| compound | space group | system | theory | remark | result |
|---|---|---|---|---|---|
| ordered Hf0.5Zr0.5O2 | Pc | hydrogen–carbon complex (H_i–C_O), O site, CN = 2 Hf + 2 Zr, ⟨d⟩ = 2.19 Å, M = 1 μB (q = -2) and 0 μB (q = -3), metastable geometry for q = -2 | HISS | one charge is never the lowest (negative U); such values missed their lab check | ΔE_rel at q = -2, initial geometry q = -3 1.03 eV; Huang-Rhys parameter for charge state -2, from the relaxed geometry of charge state -3 26; effective vibrational energy ħΩ of the charge -2 state along the -2/-3 configuration coordinate 33 meV; ΔE_rel at q = -3, initial geometry q = -2 1.06 eV; Huang-Rhys parameter for charge state -3, from the relaxed geometry of charge state -2 26; effective vibrational energy ħΩ of the charge -3 state along the -2/-3 configuration coordinate 34 meV |
| transition state 2 along the aqueous OH⁻ + N(CH3)4⁺ pathway cleaving Si-N in Si(NH2)(OH)2-N(SiH3)2, a cluster representing silicon nitride | - | 3 further explicit waters, etchant at 1 mol/L, its parts already together, associative path; at this point: H transfer | ωB97M-V/SMD//B3LYP-D4 | - | WBI of the Si–N bond to the leaving group 0.65; partial charge on the central Si from IAO population analysis 1.79 e; charge of the departing N atom in the intrinsic atomic orbital basis -1.33 e |